First-principles data

ωB97X-D3(BJ) gives gaseous Hf(NHSiH2NHSiH2Cl)CpCl2 a net dipole moment of 3.94 D.